First-principles data

B2GP-PLYP-D3(BJ)//ωB97X-D3(BJ) gives the gas-phase dissociative ionization e⁻ + YCl3(OMe2) → YCl3⁺ + Me2O + 2 e⁻ (remark: not checked against measurements) a thermochemical onset at 0 K of 12.12 eV.
ωB97M-V//ωB97X-D3(BJ) gives the gas-phase dissociation CHF2CHF2⁻ (in loosely held pieces) → CHF2⁻ + CHF2 (parent molecule: 1,1,2,2-tetrafluoroethane) (remark: not checked against measurements; the ion is at best metastable) a D(0 K) of 2.76 eV.
ωB97M-V//r²SCAN+rVV10 predicts that Sn(NMe2)4 adsorbed on Si(100)-(2×1), with one H on each dimer atom (coverage 0.85 × 10¹⁴ cm⁻², molecular state) (remark: not checked against measurements; at best metastable, as a reacted form is lower in r2SCAN+rVV10) has an adsorption energy, defined as E(adsorbate/surface) − E(surface) − E(free adsorbate) of -0.80 eV.
DD-PBE0 on HSE06 geometries gives C on Al's site in α-Al2O3 (R-3c) (charge +2, spin 1/2, about C1 symmetry, nucleus: C with 3 O at 1.29 to 1.30 Å, part of the defect, 2.85 Å from the atom with the most spin) a ¹³C Fermi contact term a of -0.09 MHz, an axial component b of the carbon-13 hyperfine tensor (A∥ = a + 2b) of 0.84 MHz and a local spin population from Voronoi analysis of 0.000 electrons.
r2SCAN predicts that tetragonal (P42/nmc) ZrO2 doped with 6.25 at.% Ce (cation basis) (film constrained in plane to the (111) net of the polar phase, biaxially strained by +1%, own lowest-energy orientation, alloy modeled by one Zr30Ce2O64 SQS) (remark: not checked against measurements) has a theoretical VBM–CBM gap (counting any defect levels) of 2.63 eV.
r²SCAN+rVV10 gives the reaction Si-C + NH3 → Si-NH2 + H-C of one molecule with one Si-C bond in H-free amorphous silicon oxycarbide with 9 at.% C (Si42C10O64 model) (scission of one typical 1.89 Å bond, first shell of attacked Si: 2 O + 2 C, of departing C: 4 Si, Si–C–Si angles involving this bond 84°, 103° and 112°) (remark: not checked against measurements; the glass is a bond-switching model; other bonds change too) an energy of the molecular precursor state relative to the gas-phase molecule plus the empty glass of 0.45 eV.
r2SCAN gives an In atom (with a share of the trapped electrons; neighbours O at 2.09, 2.13, 2.18 and 2.41 Å; nearest metal In at 2.86 Å; 1.47 Å from the defect) at an O vacancy (charge 0; the missing O was bonded to 3 In and 1 Ga; nearest metals In at 1.5 Å, In at 1.9 Å, Ga at 2.4 Å, In at 2.8 Å and Zn at 3.2 Å) in amorphous In-Ga-Zn oxide (In:Ga:Zn = 2:1:1) (remark: a learned potential made the glass; includes a lasting rearrangement of the glass) a number of s electrons gained within the atom's sphere on introducing the defect of 0.12.
optB88-vdW//rev-vdW-DF2 predicts that CSc2 (P-3m1) (remark: not checked against measurements) has a Δ_fG at T = 200 °C within the harmonic approximation of -0.520 eV/atom, a Δ_fG at T = 300 °C within the harmonic approximation of -0.518 eV/atom and a Δ_fG at T = 400 °C within the harmonic approximation of -0.516 eV/atom.